DFT results

Formula & Space group & System & Theory & Remark & Result \\
\hline
ZnTa2O6 & P42/mnm & Zn on Ta's site & r²SCAN with HSE06 band edges & - & number of unpaired electrons per defect of charge 0 1; number of unpaired electrons per defect of charge -1 0.00; number of unpaired electrons per defect of charge -3 0.00 \\
zinc blende Si$_{0.5}$Ge$_{0.5}$ & - & ($\mathrm{Vac_{Si}}$–$\mathrm{F_{i}}$) defect complex, alloy with ordered site occupancy & hybrid DFT (HSE06) & v_Si–F_i(0) can rearrange into a lower defect; v_Si–F_i(-1) can rearrange into a lower defect & trap level E$_t$ − E$_v$ (-/0) 0.62 eV; trap depth E$_c$ − E$_t$ (-/0) 0.48 eV \\
γ-Si3N4 & Fd-3m & Al on Si's site, site 8a at 0.12 0.12 0.12 & DD-RSH-CAM & further charges may be stable & trap level E$_t$ − E$_v$ (-/+) 0.59 eV; trap depth E$_c$ − E$_t$ (-/+) 4.81 eV \\
Ba$_2$Cu$_2$CrF$_{12}$ & P$\bar{1}$, #2 & (1$\bar{1}$0) surface, F-terminated, with F, F and Cu beneath & DFT (r2SCAN) & - & shift of the outer F atoms toward the vacuum, relative to the slab midplane -0.32 Å \\
Sn5O2(PO4)2 & P-1 & (010) surface, ending in O over O and 2 Sn & DFT (r2SCAN) & - & calculated surface band gap 3.03 eV \\
ferroelectric orthorhombic HfO$_2$ & - & ($\mathrm{Al_{Hf}}$–$\mathrm{Mg_{Hf}}$) defect complex & DFT (r2SCAN) & - & binding energy for ($\mathrm{Al_{Hf}}$–$\mathrm{Mg_{Hf}}$)′′′ formed from $\mathrm{Al_{Hf}}$′ + $\mathrm{Mg_{Hf}}$′′ (energy released on pairing) -0.11 eV \\
La$_5$Ni$_6$In$_{11}$ & Cmmm, #65 & (100) surface, terminated by a half-occupied layer of Ni, with LaIn$_5$ beneath & DFT (r2SCAN) & - & electron work function 3.82 eV \\
CoSi2 & Cmce & (100) surface, ending in 2 Si over Co and, on the other side, ending in Co over 2 Si & DFT (r2SCAN) & - & surface energy averaged over both terminations 2.39 J/m²; azimuthally averaged mean surface stress (tensile > 0) 1.8 N/m \\